Calculated properties

Ni(dmap)2 adsorbed on Ni/Si-terminated NiSi(111), dmap: 1-dimethylamino-2-propoxide | detailed balance with unit sticking on optB88-vdW//rev-vdW-DF2 (remark: the same calculation in rev-vdW-DF2 missed its lab check on binding energies; some starts fell apart, so it may be short-lived) | log10 of the desorption rate constant in s⁻¹ (200 °C): -10.6 | log10 of the desorption rate constant in s⁻¹ (300 °C): -5.6 | log10 of the desorption rate constant in s⁻¹ (400 °C): -2.1
H2Se on hydroxylated α-quartz SiO2(0001) with 9.7 geminal (Q2) silanols per nm², adsorbed as the whole molecule, 0.70 per square nanometre | r2SCAN+rVV10 (remark: this method missed its lab check) | adsorption energy (negative if bound): -0.27 eV
amorphous In-Ga-Zn-O (In:Ga:Zn = 1:1:2), O atom (bonded to 1 Ga and 3 Zn; 3.90 Å from the defect) at interstitial H (charge -1; as a hydroxyl; nearest metals Zn at 2.3 Å, Zn at 2.4 Å, In at 2.5 Å, Ga at 2.6 Å and Ga at 2.8 Å) | DFT (r2SCAN) (remark: not checked against measurements; a learned potential made the glass; it may ionize in a larger cell; metals trap two of the electrons, and in HSE06 such forms are almost never as stable as charge +1; without the cell's charged background, about 0.2 eV higher per unit of positive charge; with the core hole its sign may differ) | initial-state O 1s binding-energy shift (relative to its element's mean in the defect-free film): -0.08 eV | initial-state O 1s binding-energy shift (relative to the same atom without the defect): -0.08 eV
isolated As⁰–Pb⁰ atom pair, b = 0 trajectory on the lowest electronic state found, as a function of relative translational energy | scalar-relativistic CCSD(T) (remark: not checked against measurements; lacks spin-orbit coupling, which matters here) | distance of closest approach (at 1 eV): 1.939 Å | distance of closest approach (at 3 eV): 1.851 Å | distance of closest approach (at 10 eV): 1.674 Å | distance of closest approach (at 30 eV): 1.452 Å | distance of closest approach (at 100 eV): 1.181 Å
CH3(ads) → CH2(ads) + H(ads) on Al3Sc(111) with mixed Al/Sc termination | RPBE//rev-vdW-DF2 (remark: not checked against measurements) | reaction energy (each species adsorbed separately): -0.17 eV
amorphous InGaZnO4 of low density (5.24 g/cm³), O atom (bonded to 2 In and 1 Zn; 2.69 Å from the defect) at interstitial H (charge -1; as a hydroxyl; nearest metals Zn at 2.4 Å, In at 2.7 Å, Zn at 2.8 Å, In at 2.9 Å and In at 2.9 Å) | HSE06 on r2SCAN geometries (remark: such values missed their lab check; a learned potential made the glass; it may ionize in a larger cell; metals trap two of the electrons, and in HSE06 such forms are almost never as stable as charge +1) | quadrupole coupling C_Q of ¹⁷O: 3.85 MHz
fcc Rh Σ27 (1 -4 1)/(-11 -4 5) asymmetric grain boundary (θ = 35.4°) with interstitial O, site at rank 3 of 146 in descending stability according to a machine-learned interatomic potential, solute atoms per area 1.09 nm⁻² | r2SCAN + Landauer transport (remark: this method missed its lab check on pure metals' clean boundaries) | specific resistance added to the clean boundary's: 0.019 fΩ m² | specific resistance: 0.464 fΩ m² | mean electron reflection probability (incident from the (1 -4 1) grain): 52.4 % | mean electron reflection probability (incident from the (-11 -4 5) grain): 52.0 % | Landauer conductance per area: 1.125 ×10¹⁵ S/m²
AlN, (C_N–Vac_N) defect complex, charge -1, spin 1/2, about Cs symmetry, nucleus: C with 4 Al at 1.90 to 1.92 Å, part of the defect, 3.54 Å from the atom with the most spin | r2SCAN on HSE06 geometries (remark: in a test radical the isotropic part was over 25% off the all-electron value) | isotropic ¹³C hyperfine coupling a: -5.15 MHz | axial ¹³C hyperfine coupling b (A∥ = a + 2b): 0.03 MHz
Ru (0001), bare, reaction MoCl5 → MoCl4* + Cl* at a full inhibitor layer of acetic acid (bound by AcOH → C2H3O2* + ½ H2; 7.6 per nm²), 1.57 nm² surface unit cell, gas-phase pressure of 10 Pa | transition-state theory on optB88-vdW//r2SCAN+rVV10 (remark: not checked against measurements; a product has no bond to the surface, and might desorb; each molecule is taken to wait as the bound ion; the adsorbed precursor is ionized, so this holds only at about one per cell; the inhibitors move aside, over an unknown barrier; the product can fall back, so it assumes a further step that takes 1 s; with estimated vibrations) | log10 of the net rate per site in s⁻¹, ignoring competing reactions (250 °C): -15.0 | log10 of the net rate per site in s⁻¹, ignoring competing reactions (400 °C): -14.0 | log10 of the net rate per site in s⁻¹, ignoring competing reactions (550 °C): -14.0
the reaction Si(CH3)2(N(C(CH3)(NCH(CH3)2))(CH(CH3)2))* → Si(CH3)(N(C(CH3)(NCH(CH3)2))(CH(CH3)2))* + CH3* on Cu(111) | rev-vdW-DF2 (remark: not checked against measurements) | reaction energy (each species adsorbed separately): 0.80 eV
gas-phase NbI5···AlCl3 adduct formed prior to ligand exchange to NbClI4 and AlCl2I, singlet spin state | PW6B95-D3(BJ)//ωB97X-D3(BJ) (remark: not checked against measurements) | enthalpy at 298 K relative to the separated reactants: -69.8 kJ/mol
XeF2 adsorbed on amorphous HfO2 with 6.7 OH per nm², coverage 0.84 per nm², reacted: split into Xe (unbound) and 2 × F (on Hf), 2 Xe-F bonds opened | r2SCAN+rVV10 (remark: not checked against measurements; one small patch, and a learned potential made the glass; other products may be lower) | reactive adsorption energy from the gas (negative if exothermic): -3.09 eV
2H-MoS2, (O_S–Vac_S) defect complex, 2H polytype, at the measured lattice, charge 0, atom: Mo with 1 O at 2.04 Å and 4 S at 2.39 to 2.40 Å, 2.0 Å from the defect | DFT (r2SCAN) | Bader charge of Mo (ground state): 1.23 e | change in the Bader charge of Mo (from the perfect crystal): -0.03 e
SiCl2I2(ads) → SiClI2(ads) + Cl(ads) on Si-terminated C54-phase TiSi2(111) | optB88-vdW//rev-vdW-DF2 (remark: the same calculation in rev-vdW-DF2 missed its lab check) | activation barrier from the adsorbed reactant: 0.71 eV | energy of the transition state relative to the gas-phase reactant: 0.02 eV
the gas-phase ion-pair formation e⁻ + PtI2 → PtI⁺ + I⁻ + e⁻ | ωB97M-V//ωB97X-D3(BJ) (remark: not checked against measurements; unsure, as CCSD(T) disagrees) | thermochemical threshold energy at 0 K: 8.03 eV
formation of the CI3⁺/I⁻ ion pair in electron collisions with free CI4 molecules | ωB97M-V//ωB97X-D3(BJ) (remark: not checked against measurements) | thermochemical threshold energy at 0 K: 6.15 eV